Calculated properties

crystal; symmetry; functional; abs. cross section per particle volume (small sphere in water, 400–700 nm) [μm²/μm³]; abs. cross section per particle volume (small sphere in water, 700–1350 nm) [μm²/μm³]
Sr2PdPtZn; Imm2; DFT-r2SCAN; 25; 9.1
ThGeN; P21/m; DFT-r2SCAN; 7.2; 6.6
DyNiGa4; Cmcm; DFT-r2SCAN; 12; 4.0
ZrIr; P21/m; DFT-r2SCAN; 12; 4.6
Y4PdAg; F-43m; DFT-r2SCAN; 19; 5.6
MgAg5; Cmmm; DFT-r2SCAN; 39; 0.60
Mg3Ir4Ga4; Immm; DFT-r2SCAN; 14; 5.0
Y3Pt2AgIn3; P-62m; DFT-r2SCAN; 16; 4.6
GdPa2O6; Immm; DFT-r2SCAN; 0.77; 6.4
Ba4Pt2Au5; P2/m; DFT-r2SCAN; 16; 6.6
AgGa3Al12; P4/mmm; DFT-r2SCAN; 2.2; 0.51
BaMg3Ga; P21/m; DFT-r2SCAN; 14; 5.2
Y8AuSe4S3; R-3m; DFT-r2SCAN; 36; 9.6
Y2Ni2B2CN; P4mm; DFT-r2SCAN; 21; 8.6
ZrRh5Zn2; I4/mmm; DFT-r2SCAN; 10; 3.6
Zr6RuPd; I4/mmm; DFT-r2SCAN; 14; 4.2